DFT results

- MgZnO2 (Pmc21) with Si on 12.5% of the Mg sites (2.6×10²¹ cm⁻³), ordered alloy, periodic array of neutral dopants, at the undoped r2SCAN lattice, site symmetry m: r2SCAN (remark: not checked against measurements) mean radius R$_{1}$ of the first coordination shell of Si 1.662 angstrom, d$_{min}$(Si–NN) 1.661 angstrom, longest bond length around Si 1.663 angstrom, displacement of the Si atom from its ideal lattice site 0.03 angstrom, average nearest-neighbor distance of the replaced atom in the undoped crystal 1.964 angstrom